First-principles data

| compound | system | theory | remark | log10(θ) at adsorption-desorption equilibrium for the intact molecule, 250 °C, reactions ignored |
|---|---|---|---|---|
| amorphous HfO2 with 6.7 OH/nm² | isopropanol adsorbed, surface cell area 1.19 nm², p = 10 Pa | transition-state theory on rev-vdW-DF2//r2SCAN+rVV10 | not checked against measurements; one patch of a glass that a learned potential made | -3.7 |